Computed values

* bare AlN(10-10), O atom (bonded to H and C; donating an H bond to N) of intact adsorbed hexafluoroacetylacetone (enol), coverage 1.08 per nm²: PBEsol ΔSCF on r²SCAN+rVV10 geometries (remark: its lab check passed, but had no case like this; at best metastable, as a reacted form is lower) core-level O 1s binding energy (from the vacuum level of the adsorbate-free surface, calibrated to one measured line) 537.20 eV
* amorphous In-Ga-Zn oxide (In:Ga:Zn = 2:3:1), Zn atom (bonded to 4 O; 3.32 Å from the defect) at an O vacancy (charge +2; the missing O was bonded to 3 In; nearest metals In at 2.2 Å, In at 2.4 Å, In at 2.7 Å, Ga at 2.8 Å and Zn at 3.3 Å): DFT-r2SCAN (remark: such values missed their lab check; a learned potential made the glass; the sign means little, as η is near 1) quadrupole coupling C_Q of ⁶⁷Zn 23.2 MHz, field-gradient asymmetry η 0.90
* gaseous Ag(allyl), name: (allyl)silver: G0W0@ωB97X-D3(BJ)//ωB97X-D3(BJ) (remark: not checked against measurements) binding energy of occupied level 7 (counted from the highest, with levels of like energy grouped) 12.7 eV, binding energy of occupied level 8 (counted from the highest, with levels of like energy grouped) 13.1 eV, binding energy of occupied level 9 (counted from the highest, with levels of like energy grouped) 14.1 eV, binding energy of occupied level 10 (counted from the highest, with levels of like energy grouped) 15.4 eV, binding energy of occupied level 11 (counted from the highest, with levels of like energy grouped) 17.9 eV, binding energy of occupied level 12 (counted from the highest, with levels of like energy grouped) 21.0 eV
* Br substituted for one Si atom 5.1 Å below the Si-terminated C49-TiSi2(021) surface, setting with a < c < b: rev-vdW-DF2 (remark: the real surface would probably be partly covered by its own adatoms) height of Br above the clean surface's top atoms -5.01 Å, displacement of Br from the lattice site 0.08 Å, distance from Br to the nearest Ti 2.65 Å, distance from Br to the nearest Si 2.72 Å, Bader charge of Br -0.66 e, largest displacement of a host atom 0.28 Å
* amorphous InGaZnO_x (In/Ga/Zn molar ratio 2/1/2), In atom (bonded to 6 O; 3.85 Å from the defect) at an O vacancy holding one H (charge +1; as H on metal; the missing O was bonded to 1 In, 1 Ga and 1 Zn; nearest metals Ga at 1.9 Å, Zn at 2.2 Å, Zn at 2.7 Å, In at 3.0 Å and Ga at 3.7 Å): DFT-r2SCAN (remark: not checked against measurements; a learned potential made the glass; without the cell's charged background, about 0.2 eV higher per unit of positive charge; with the core hole its sign may differ) initial-state In 1s binding-energy shift (relative to its element's mean in the defect-free film) 0.44 eV, initial-state In 1s binding-energy shift (relative to the same atom without the defect) 0.09 eV
* amorphous In-Ga-O with In:Ga = 1:2, Ga atom (neighbours O at 1.82, 1.89 and 1.89 Å; H at 1.58 Å; nearest metal In at 2.87 Å; 1.58 Å from the defect) at an O vacancy holding one H (charge 0; as H on metal; the missing O was bonded to 1 In and 2 Ga; nearest metals Ga at 1.8 Å, Ga at 1.9 Å, In at 2.5 Å, In at 3.3 Å and Ga at 3.4 Å): DFT-r2SCAN (remark: not checked against measurements; a learned potential made the glass; this method's Ga and In couplings were 30 to 70% too small in two measured radicals; the isotropic part lacks core polarization; this form is never the stable one in HSE06) isotropic ⁶⁹Ga hyperfine coupling 657 MHz, principal ⁶⁹Ga hyperfine value (smallest in size) 633 MHz, principal ⁶⁹Ga hyperfine value (middle in size) 634 MHz, principal ⁶⁹Ga hyperfine value (largest in size) 703 MHz
* ordered Hf0.5Zr0.5O2 [Pc], oxygen divacancy, on the O site with 2 Hf + 2 Zr neighbours at a mean 2.19 Å and the O site with 2 Hf + 2 Zr neighbours at a mean 2.19 Å, net spin 1 μB at charge -1 and 0 μB at charge -2, metastable configuration at charge -2: DFT-r2SCAN (remark: one charge is never the lowest (negative U); such values missed their lab check) relaxation energy (charge -1, from the geometry of charge -2) 0.61 eV, Huang Rhys factor (charge -1, from the geometry of charge -2) 16, effective phonon energy (charge -1, along the -1/-2 configuration coordinate) 26 meV, relaxation energy (charge -2, from the geometry of charge -1) 0.53 eV, Huang Rhys factor (charge -2, from the geometry of charge -1) 13, effective phonon energy (charge -2, along the -1/-2 configuration coordinate) 25 meV
* zircon-type ZrSiO4, substitutional lithium impurity at the silicon site: DD-RSH-CAM (remark: not converged with the cell's size; the carriers may be the host's own; a charge may not be stable) transition level above valence band (+3/+2) 1.64 eV, transition level below conduction band (+3/+2) 6.36 eV
* excess La atom in non-crystalline Zn2SiO4, charge +3, Fermi level at the gap centre, ⟨lowest-energy site⟩ averaged over the simulation cells: DD-PBE0 on r²SCAN geometries (remark: not checked against measurements; a learned potential made the glass) solution energy (against a free La atom) -11.73 eV
* bixbyite In2O3, indium monovacancy neighboring a substitutional molybdenum impurity at the indium site, charge +1, spin 1/2, on the In site with 6 O at a mean 2.18 Å and the In site with 6 O at a mean 2.19 Å, about C1 symmetry, nucleus: In with 6 O at 2.11 to 2.22 Å, 2.16 Å from the atom with the most spin: DFT-HSE06 (remark: this charge is never the stable one; the isotropic part lacks core polarization) isotropic ¹¹⁵In hyperfine coupling a -123 MHz, axial ¹¹⁵In hyperfine coupling b (A∥ = a + 2b) -2.01 MHz
* O_i near the Al2O3/Al0.25Ga0.75N(0001) interface, 0.9 Å into the amorphous Al2O3 from interface 1, the Ga face, (0001), of Al0.25Ga0.75N against Al2O3, bonded to 3 Al at charge +1, bonded to 3 Al at charge -2: DFT-HSE06 (remark: one site in one model; the defect moves or rebonds away from this site; its depth differs with its charge; this method missed its lab check) isotropic N-14 hyperfine coupling of the atom with the most spin (charge state +1) 15.9 MHz
* first transition state in the aqueous cleavage of the Si-O bond of SiF-O at a bridgehead of the cage Si(OSiH2O)3SiH (a cluster model of SiO2) by HF, 3 further explicit waters, etchant at 1 mol/L, associative path; at this point: Si-F forms and H transfer: ωB97M-V/SMD//B3LYP-D4 Si-O Wiberg bond order (bond to the leaving group) 0.71, intrinsic atomic orbital charge on the central Si 1.97 e, intrinsic atomic orbital charge on the leaving O -1.01 e, Si-F Wiberg bond order (forming bond) 0.19